First-principles data

formula; symmetry; method; remark; ΔH_f [eV/atom]
tetragonal Sc2Ge; P4/nmm; r2SCAN+rVV10; -; -0.80
Pt2Ag; P21/m; HSE06; doubtful: it includes the strain energy of another functional's geometry; -0.02
trigonal SrAgCu2Sb2; P-3m1; SOGGA; doubtful: it includes the strain energy of another functional's geometry; -0.30
trigonal TlCoBiCl6; P312; r2SCAN; -; -1.12
Ba2PbZr3O9; C2; optB86b-vdW; doubtful: it includes the strain energy of another functional's geometry; -3.30
monoclinic VCo5; C2/m; PBEsol; doubtful; -0.07
monoclinic GdBiSO2; Cm; MACE-MPA-0 (machine-learned potential); -; -1.93
tetragonal WCr4; I4/m; PBEsol; -; 0.06
rhombohedral Fe4CoAl2; R-3m; PBEsol; -; -0.26
monoclinic Cu2HfS2Se; C2/m; PBEsol; -; -0.85
Cr5Ge3C; P63/mcm; HSE06; doubtful; 0.24
InCrO3; R-3; mBEEF; doubtful: it includes the strain energy of another functional's geometry; -2.06
Rh3Co2Ru2Ti; Pmm2; r2SCAN; doubtful: it includes the strain energy of another functional's geometry; -0.11
trigonal La2Pd6Zn; P-3m1; LDA; doubtful: it includes the strain energy of another functional's geometry; -0.72
monoclinic Ti2NbTe6; C2/m; r2SCAN+D3(BJ); -; -0.70
tetragonal YNi2Al2; I4/mmm; PBEsol; -; -0.59